Rb<sub>2</sub>GeBr<sub>2</sub>I<sub>2</sub> (space group I4/mmm, no. 139) | GGA-PBEsol | electron effective mass m*: 0.17 m₀
HfSiO4 (space group F-43m), +2.4% uniaxial strain along [110], other dimensions held | GW (G₀W₀@PBE) | computed bandgap energy: 7.0 eV; vs lab value: unstrained HfSiO4 (amorphous): band gap 6.0 eV
ordered Mg<sub>0.2</sub>Cd<sub>0.4</sub>Zn<sub>0.4</sub>O (space group C222, no. 21) | r2SCAN meta-GGA | electron effective mass m*: 0.19 m₀
V<sub>6</sub>O (space group P-31m, no. 162) | r2SCAN meta-GGA | ΔH<sub>f</sub>: -0.5 eV/atom